First-principles data

1. Ni$_3$SrZn$_6$ in R3m: r2SCAN meta-GGA permittivity at 633 nm (ε1) -5.8, permittivity at 633 nm (ε2) 18
2. Al$_2$CrO$_5$ in Cmcm: r2SCAN+U nearest neighbours (Cr–O) 1.80 Å, nearest neighbours (Al–O) 1.83 Å
3. GaRhTi$_2$ in F$\bar{4}$3m: r2SCAN meta-GGA interband ε2 (3 eV) 18, interband ε2 (5 eV) 10
4. Cr$_2$O$_{12}$RuSr$_6$ in P$\bar{1}$: r2SCAN+U electrons per atom (filled shells, Cr 3d) 4.0, band centre from the valence band top (filled shells, Cr 3d) -2.98 eV, electrons per atom (filled shells, Ru 4d) 5.6, band centre from the valence band top (filled shells, Ru 4d) -4.68 eV, electrons per atom (filled shells, O 2p) 5.1, band centre from the valence band top (filled shells, O 2p) -2.84 eV
5. CoCuF$_6$Ga in P$\bar{3}$1c: HSE06 hybrid DFT calculated band gap 2.24 eV
6. IIrKO$_6$ in P312: r2SCAN meta-GGA mean spins with what they induce (Ir) 1 μB
7. LaNiRh2B in #123: r2SCAN meta-GGA mean Bader charge (La) 1.46 e, mean Bader charge (Ni) -0.12 e, mean Bader charge (Rh) -0.54 e, mean Bader charge (B) -0.27 e
8. Ag$_2$Al$_5$Sr in Immm: r2SCAN meta-GGA permittivity at 633 nm (ε1) 3.0, permittivity at 633 nm (ε2) 32